Simulation summary

- reaction Mo(PhMe)2(g) + 14 HCOOH(g) → Mo(s) + 28 CO(g) + 22 H2(g): optB88-vdW//rev-vdW-DF2 (remark: this method missed its lab check, putting depositions too far uphill) reaction energy without zero-point or thermal corrections 31.96 eV, free energy of reaction, ΔG_r, at 200 °C and a partial pressure of 1 bar for each gas 2.80 eV, free energy of reaction, ΔG_r, at 300 °C and a partial pressure of 1 bar for each gas -2.07 eV, free energy of reaction, ΔG_r, at 400 °C and a partial pressure of 1 bar for each gas -6.97 eV